Ta3Ti2N5 (P-6m2) | DFT (PBEsol) | formation energy: -1.44 eV/atom
ZrNbAs (I4/mmm) | PBEsol+DMFT | largest lasting moment of a d shell in the paramagnet: 0.073 μB | largest instantaneous moment of a d shell: 1.686 μB | mass enhancement of the quasiparticles: 1.044
Li4SnSiS6 (Cm) | SevenNet-0+D3(BJ) (machine-learned potential) (remark: without LO-TO splitting) | highest zone-center phonon frequency: 537 cm-1
Ca2MgNAs (P4/mmm) | DFT-LDA | lowest optical phonon at the zone centre (negative if imaginary): 60.15 cm⁻¹
KNaHOCl (Pm) | HSE06 hybrid DFT | mean electron effective mass: 0.45 m_e
WAu (Cmme) | HSE06 hybrid DFT | calculated band gap: 0.00 eV
TiCo2Ge (Fm-3m) | MACE-MPA-0 (machine-learned potential) | lowest optical phonon at the zone centre (negative if imaginary): 185.4 cm⁻¹
inverse Heusler Fe2CoSi | PET-OMat-S (machine-learned potential) (remark: without LO-TO splitting) | highest zone-center phonon frequency: 318 cm-1
TaS2 (R-3m), -2.4% uniaxial strain along [1-100], other dimensions held | HSE06+D3(BJ) | calculated band gap: 0.00 eV
RhPtAl2 (Fm-3m) | RPA@r2SCAN | formation energy: -1.00 eV/atom
LaPdIrGe2 (I-4m2), on the lattice of LaCoIrGe2 | LAK | density of states within about 0.2 eV of the Fermi level: 0.689 states/eV per atom
RbFeIrAs2 (I-4m2) | DFT (PBEsol) (remark: doubtful) | volume: 21.2 Å³/atom
Y2Zn3Al (Cm) | PET-OMAD-S (machine-learned potential) | shear modulus (Hill average): 48.71 GPa | Young's modulus (Hill average): 119.4 GPa | Poisson's ratio (Hill average): 0.226 | longitudinal speed of sound in a polycrystal: 4.918 km/s | transverse speed of sound in a polycrystal: 2.927 km/s | elastic Debye temperature: 358.4 K
TaNbCo4Al6 (I4/mmm) | BEEF-vdW | density of states within about 0.4 eV of the Fermi level: 0.541 states/eV per atom
BaHfP2O8 (C2/m) | DD-PBE0+SOC | calculated band gap: 8.66 eV
MnNb2O6 (C2/m) | TASK | hole mass (harmonic mean over directions): 1.192 m_e | largest spin moment on one atom: 4.553 μB
BaCa8P6 (R-3) | MACE-MPA-0 (machine-learned potential) | bulk modulus: 42 GPa
Zn3CdSSe2Te (Cm) | DFT (PBEsol) | volume: 24.2 Å³/atom
PdCuIn4 (I422) | DFT (PBEsol) | formation energy: -0.23 eV/atom
ordered GaP0.25Sb0.75 (Amm2) | r2SCAN meta-GGA | lattice constant a: 4.218 Å | lattice constant b: 8.442 Å | lattice constant c: 11.94 Å | density: 5.274 g/cm³ | mean distance to the nearest neighbour: 2.516 Å
PtVTe3S (P3m1) | r2SCAN+D3(BJ) (remark: without LO-TO splitting) | highest zone-center phonon frequency: 237 cm-1
Cs4TlI4Cl (I4), +1.6% uniaxial strain along [100], other dimensions held | HSE06 hybrid DFT | calculated band gap: 4.68 eV
rock-salt TaC (Fm-3m), -1.5% biaxial strain in the (110) plane, other dimensions held | AM05 | lowest optical phonon at the zone centre (negative if imaginary): 600.1 cm⁻¹
In2Ga3NAs4 (R3m) | HSE06 hybrid DFT | formation energy: -0.25 eV/atom
Sc2CuAl (P4/mmm) | DFT (PBEsol) | bulk modulus: 89 GPa
LaAuGa6 (P4/mmm) | r2SCAN meta-GGA | volume: 19.7 Å³/atom
Rb4OCl2 (I4/mmm) | SevenNet-l3i5 (machine-learned potential) | formation energy: -1.52 eV/atom
CaCdSe2 (R-3m) | GLLB-SC | calculated band gap: 2.93 eV
CdAlInS4 (I-4) | DFT (PBEsol) | hole mass (harmonic mean over directions): 0.703 m_e | shear modulus (Hill average): 13.49 GPa | Young's modulus (Hill average): 34.05 GPa | highest zone-centre vibration of the computed cell: 433.3 cm⁻¹ | energy of mixing from CdIn2S4 and CdAl2S4 in the I4/m structure: 3.104 meV/atom | Poisson's ratio (Hill average): 0.262
HgCd5S4Te2 (R3) | HISS (remark: without LO-TO splitting) | highest zone-center phonon frequency: 282 cm-1
TiNb2 (Cmmm) | r2SCAN meta-GGA (remark: without LO-TO splitting) | highest zone-center phonon frequency: 231 cm-1
ordered Cd0.25Zn0.75S (Amm2), -0.8% biaxial strain in the (001) plane | PET-MAD-S 1.6 (machine-learned potential) | volume: 20.8 Å³/atom